Calculated properties

orthorhombic CuCd₂GaSe₄ (Pmn2₁, #31)
functional: PBEsol
median energy of the optical transitions: 4.054 eV

orthorhombic HgZn₄S₃Se₂ (Imm2, #44), under biaxial strain of +2.4% in the (100) plane
functional: Stillinger-Weber (force field)
energy relative to the unstrained cell: 9.063 meV/atom
mean in-plane stress, positive in tension: 2.676 GPa